Calculated properties

Crystal; Space group; Method; Result
ZrBrCl₄; C2, no. 5; hybrid DFT (HSE06); computed smallest direct gap 3.00 eV
Ge₂AsP₃; Pnma, no. 62; DFT (r2SCAN); "density 3.73 g/cm³; cohesive energy E_c 3.49 eV/atom"